{"compound": "Si", "system": "defect pair of nitrogen on a lattice site and zinc on a lattice site, trigonal C_3v center, charge q = -1", "method": "r2SCAN", "average N–Si bond length (3 bonds of the defect N, 64-site supercell, single k-point) [angstrom]": 1.868, "net integrated spin magnetization [Bohr magnetons]": 0}